Computed values

With harmonic transition-state theory on r2SCAN+rVV10//rev-vdW-DF2, we obtain for the reaction chd* → cyclo[CH2CHCHCHCHCH]* + H* on Ru(0001) precovered with 1.3 hfac per nm² (1.59 nm² cell, chd: 1,3-cyclohexadiene, hfac: hexafluoroacetylacetonate) (remark: the same calculation in rev-vdW-DF2 missed its lab check on clean surfaces' barriers; any barrier to entering the layer is left out; may be too fast, as any rise to the separated fragments isn't counted) a log10 of the reaction probability per collision from the gas (300 °C, if the layer doesn't block it) of 0.0. Calculations on *CH$_3$CH(CH$_3$)OH → *CH$_3$CH(CH$_2$)OH + *H on Mo(110) predosed with oxygen to 10.7 atoms nm⁻² (1.12 nm² cell) with harmonic transition-state theory on RPBE//rev-vdW-DF2 (remark: the layer has a lower arrangement that the search missed; the barrier may be too high, as the path starts above the reactants' lowest state; any barrier to entering the layer is left out; may be too fast, as any rise to the separated fragments isn't counted) yield a log10 of the reaction probability per collision from the gas (300 °C, if the layer doesn't block it) of -19.0. Calculations on the reaction CH3CH2OH* → CH3CH2O* + H* on Ir(111) precovered with 2.9 CH2CHCH2 per nm² (1.03 nm² cell) with harmonic transition-state theory on r2SCAN+rVV10//rev-vdW-DF2 (remark: the same calculation in rev-vdW-DF2 missed its lab check on clean surfaces' barriers; any barrier to entering the layer is left out) yield a log10 of the reaction probability per collision from the gas (300 °C, if the layer doesn't block it) of -2.8. With harmonic transition-state theory on r2SCAN+rVV10//rev-vdW-DF2, we obtain for Si$_2$H$_6$* → SiH$_3$SiH$_2$* + H* on Rh(211) precovered with 1.7 hfac nm⁻² (1.78 nm² cell, hfac: hexafluoroacetylacetonate) (remark: the same calculation in rev-vdW-DF2 missed its lab check on clean surfaces' barriers; the layer has a lower arrangement that the search missed; the search may have missed a lower arrangement of the layer; the saddle is mainly another motion than the bond's breaking; the slab's lower magnetic state isn't used) a log10 of the reaction probability per collision from the gas (300 °C, if the layer doesn't block it) of -1.3.